## Rb4K8SbAsBi2 (space group Imm2)
GGA-PBEsol results
energy of mixing from Rb2K4SbBi and Rb2K4AsBi in the P-6m2 structure: -0.295 meV/atom